DFT results

* MgO, substitutional mercury impurity at the magnesium site, charge +2, spin 1, about Oh symmetry: DD-PBE0 on HSE06 geometries net unpaired spin on all mercury atoms combined 0.39 electrons, net unpaired spin on all magnesium atoms combined -0.01 electrons, net unpaired spin on all oxygen atoms combined 1.62 electrons
* second intermediate in the aqueous cleavage of the Si-Si bond of Si(SiH<sub>3</sub>)F<sub>2</sub>-SiH<sub>3</sub> (a cluster model of silicon) by OH⁻, 6 further explicit waters, etchant at 1 mol/L, associative path; at this point: with the bond broken and a new group on the center: B3LYP-D4/C-PCM length of the Si–Si bond to the leaving group 6.822 Å, d(Si–O) of the new bond 1.611 Å, angle between the newly bound group and the leaving group at the reaction center 49 °
* amorphous Ga-Zn oxide (Ga:Zn = 1:5), O atom (bonded to 4 Zn; to 5 Zn without the defect; 3.16 Å from the defect) at an O vacancy (charge +2; the missing O was bonded to 1 Ga and 2 Zn; nearest metals Ga at 2.4 Å, Zn at 2.7 Å, Zn at 2.7 Å, Zn at 2.7 Å and Zn at 2.8 Å): DFT (r2SCAN) (remark: such values missed their lab check; a learned potential made the glass) ¹⁷O quadrupolar coupling constant C_Q 4.61 MHz, asymmetry parameter of the nuclear quadrupole interaction 0.63
* monoclinic ZrO<sub>2</sub> [P2<sub>1</sub>/c, #14], pair made of a substitutional titanium impurity at the zirconium site and a substitutional yttrium impurity at the zirconium site, charge 0, spin 1/2, about C1 symmetry, nucleus: Zr with 7 O at 2.01 to 2.35 Å, 2.19 Å from the atom with the most spin: DD-PBE0 on HSE06 geometries (remark: a lower, rearranged state exists; the isotropic part is numerically unsure by about 3 MHz; the isotropic part lacks core polarization) a<sub>iso</sub>(⁹¹Zr) 10.9 MHz
* ZnSnO<sub>3</sub> with an amorphous structure, reaction Zn-O + NH3 → Zn-NH2 + H-O of one molecule with one Zn-O bond, at one 2.01 Å bond picked for a low transition state, with the attacked Zn bonded to 4 O, and the leaving O to 2 Sn and 1 Zn at angles of 98° and 132° to the bond, with the molecule beside it, before it reacts: r²SCAN+rVV10 (remark: a learned potential made the glass; other bonds change too) distance between the attacked Zn and the leaving O 3.50 Å, distance from the molecule-derived N to the attacked Zn site 1.97 Å, distance of the transferred hydrogen atom from the molecule's nitrogen atom 1.03 Å, d(O_leaving–H_transferred) 1.82 Å
* clean Mo(110) surface, band of the symmetric Si-F stretch of F bonded to Mo and Si (one mode per cell) at the reacting site before the step F* + SiF3* → SiF4 (earlier: SiF4 dissociates at its bond to F), 1.1 nm² surface cell: rev-vdW-DF2 (remark: not checked against measurements) infrared band strength per cell for out-of-plane polarisation 17 km/mol
* tin-doped HfO<sub>2</sub> in the polar Pca2_1 phase, Sn on 6.25% of cation sites, in-plane lattice fixed to the polar phase's (111) plane at -2% biaxial strain, most stable orientation of this phase, one Hf<sub>30</sub>Sn<sub>2</sub>O<sub>64</sub> special quasirandom structure: HSE06 on r²SCAN+rVV10 geometries (remark: not checked against measurements) shift of the highest occupied level from its position in the polar Pca2_1 film, using anion alignment 0.00 eV, CBO with respect to the polar Pca21 film, aligned at the anions 0.00 eV
* fluorinated m-HfO<sub>2</sub>(-111) slab with 18.3 F atoms per nm² of surface, C atom (bonded to 3 H and C; one of 6 alike) of intact adsorbed SiH2(NHtBu)2, surface coverage 0.76 nm⁻²: HSE06 ΔSCF on r²SCAN+rVV10 geometries (remark: its lab check passed, but had no case like this; the surface is metastable, as it has a lower form; a bond of the surface opens) C 1s binding energy (referenced to the vacuum level of the adsorbate-free surface, calibrated to one measured line) 290.00 eV
* a-SiO<sub>2</sub> (4.1 OH/nm²), band of the antisymmetric Si-C stretch of CH3 bonded to Si (mixed with the rock of CH3 bonded to Si; motion of the slab's own bonds; 2 modes per cell) at the reacting site after the step O-H* + SiMe3Cl → O-SiMe3* + HCl, 1.5 nm² surface cell: r²SCAN+rVV10 (remark: such values missed their lab check in r2SCAN+rVV10; one small patch, and a learned potential made the glass; the product may have lower forms; less sure, as it couples to atoms that were held) intensity-weighted mean harmonic frequency 691 1/cm, harmonic frequency of the deuterated isotopologue (D replacing H) 560 1/cm
* cubic BAs, pair made of a boron vacancy and the hydrogen interstitial, charge -2, nearly C3v symmetry, local vibrational mode: the only one, mainly a stretch of As-H: DFT (r2SCAN) (remark: the structure may be metastable in r2SCAN; may depend on the cell's size and k-points; the curve has a second well; the neighbours' giving way would lower it by roughly 1%) anharmonic fundamental frequency in the independent-mode approximation 1802 1/cm, anharmonic v = 0 → 2 transition wavenumber 3320 1/cm, ν<sub>anh</sub>(0→1) with D replacing H 1333 1/cm, anharmonic isotopic frequency ratio ν_H/ν<sub>D</sub> 1.352, relative anharmonic shift from the harmonic wavenumber -10.7 %
* amorphous In-Ga oxide (In:Ga = 3:1), O atom (bonded to 3 In and 1 Ga; to 2 In and 1 Ga without the defect; 2.52 Å from the defect) at interstitial H (charge -1; as H on metal; nearest metals In at 1.9 Å, In at 2.0 Å, Ga at 2.7 Å, In at 3.2 Å and In at 3.2 Å): LAK on r²SCAN geometries (remark: such values missed their lab check; a learned potential made the glass; usually not the lowest form at this charge; includes a lasting rearrangement of the glass) ¹⁷O quadrupolar coupling constant C_Q -1.46 MHz
* amorphous In-Ga-Zn oxide (In:Ga:Zn = 1:4:1), O atom (bonded to 1 In, 1 Ga and 1 Zn; 2.57 Å from the defect) at interstitial H (charge +1; as a hydroxyl; nearest metals Ga at 2.4 Å, Ga at 2.6 Å, In at 2.6 Å, Zn at 2.8 Å and In at 3.3 Å): HSE06 on r²SCAN geometries (remark: such values missed their lab check; a learned potential made the glass; includes a lasting rearrangement of the glass) ¹⁷O quadrupolar coupling constant C_Q -4.43 MHz